Formula, System, Method, Remark, ω_harm (lowest mode of the band) [cm^-1], Highest harmonic frequency in the band [cm^-1]
Si(001)-(2×1):H surface (termination intact outside the sites involved), "band of the bend of SiH bonded to Ge and two Si (2 modes per cell) at the reacting site after the step GeH4(g) → GeH3* + H* (at the two atoms of one dimer (bare Si and bare Ge)), 2.4 nm² per periodic cell", r²SCAN+rVV10, the product may have lower forms, 611, 629